Simulation summary

Within B3LYP-D4/C-PCM with no outer waters, [Cr(C2H7NO)(C2H8NO)(OH)(H2O)2]³⁺ in aqueous solution (octahedral, quartet, ligand bound by 2 alcohol OH and 1 amine N, protonated at amine N and coordinated alcohol O ×2; ligand, in any protonation state: ethanolamine) is found to have a r(O–H) for the most positive H of 0.973 Å, a vibrational zero-point energy of 739.4 kJ mol⁻¹ and a Cr coordination number of 6.

Within binary-encounter-Bethe (BEB) theory on G0W0 levels//ωB97X-D3(BJ), gaseous GaCl3(NH3) (name: amminetrichlorogallium) (remark: not checked against measurements) is found to have an electron ionization (EI) cross-section peak energy of 72 eV.

Within harmonic transition-state theory on r²SCAN+rVV10//rev-vdW-DF2, the SiBr(CH3)2* fragmentation step giving SiBrCH3* + CH3* on an W(110) slab (remark: the same calculation in rev-vdW-DF2 missed its lab check on barriers) is found to have a log10 k_fwd (s⁻¹) at 200 °C of 7.4, a log10 k_fwd (s⁻¹) at 300 °C of 8.2, a log10 k_fwd (s⁻¹) at 400 °C of 8.7 and a log10 of the reverse rate coefficient in s⁻¹ per surface site at 300 °C, for unit coverages of the reacting species of 9.7.

the aqueous Ge(OH)3-OGe(OH)3 + HF2⁻ reaction (Ge–O cleavage, GeO2 cluster model) (1 further explicit water, etchant at 1 mol/L, associative path) was studied in ωB97M-V/SMD//B3LYP-D4 (remark: this method missed its lab check; with so few waters the barrier may be far off), where its gas-phase electronic term ΔE‡_gas of the Gibbs energy of activation at 25 °C equals -0.1 kJ mol⁻¹, its continuum solvation contribution to the Gibbs energy of activation at 25 °C equals 18.3 kJ mol⁻¹, its ΔZPE term of the free-energy barrier ΔG‡ at 25 °C equals 2.7 kJ mol⁻¹, its thermal contribution to the activation enthalpy (excluding zero-point energy) at 25 °C equals -1.4 kJ mol⁻¹ and its ΔG‡ − ΔH‡ at 25 °C (entropic term, −TΔS‡) equals 2.2 kJ mol⁻¹.

The recoil ejection of Cl from the surface of aluminum (100) (clean starting surface, added chlorine coverage 0.8 nm⁻²) (kick along the outward normal to the Cl atom, which has 2 Cl-Al bonds to the surface and is outermost, 1.27 nm² cell at 0 K, one trajectory after a recoil of 3.972 eV) was studied in r²SCAN molecular dynamics (remark: the fragment may still share charge with the slab where its flight was stopped), where its local magnetic moment in the atomic spheres of the Cl at 12.98 fs equals 0.00 μB, its local magnetic moment in the atomic spheres of the Cl at 23.96 fs equals 0.00 μB, its local magnetic moment in the atomic spheres of the Cl at 39.03 fs equals 0.00 μB, its local magnetic moment in the atomic spheres of the Cl at 53.56 fs equals 0.00 μB, its local magnetic moment in the atomic spheres of the Cl at 73.72 fs equals 0.00 μB and its local magnetic moment in the atomic spheres of the Cl at 96.52 fs equals 0.31 μB.

Within PBEsol ΔSCF on r²SCAN geometries, a N–Ga defect pair (N_i–Ga_Al) in wurtzite AlN (P63mc, no. 186) (charge -3, atom: Al with 5 N at 1.85 to 2.06 Å, 2.0 Å from the defect) (remark: such values missed their lab check, which had only other elements) is found to have an Al 2p BE shift vs. pristine crystal of -1.91 eV.

Within r²SCAN ΔSCF on r²SCAN+rVV10 geometries, a Cl atom (bonded to Ti, and to Ge of the surface) of intact adsorbed TiCl4 on bare Ge(100) slab with p(2×2) dimer buckling (coverage 0.78 per nm²) (remark: not checked against measurements) is found to have a Cl 2p3/2 XPS chemical shift referenced to the Cl atom bonded to Ti in the free TiCl4 molecule of -2.22 eV, a Cl 2p3/2 CLS in the initial-state approximation, relative to Cl bonded to Ti in isolated TiCl4 molecules of -0.16 eV and a final-state contribution to the Cl 2p3/2 core-level shift relative to Cl bonded to Ti in gas-phase TiCl4 of -2.06 eV.

C on O's site next to Mg on Zr's site in monoclinic ZrO2 (P21/c) (charge -1, spin 1/2, on the O site with 3 Zr at a mean 2.09 Å, about C1 symmetry, nucleus: O with 4 Zr at 2.15 to 2.29 Å, 4.77 Å from the atom with the most spin) was studied in r²SCAN on HSE06 geometries (remark: this charge is never the stable one; in a test radical the isotropic part was over 25% off the all-electron value), where its isotropic ¹⁷O HFCC equals -4.78 MHz and its ¹⁷O dipolar hyperfine coupling T (A∥ = a_iso + 2T) equals -1.22 MHz.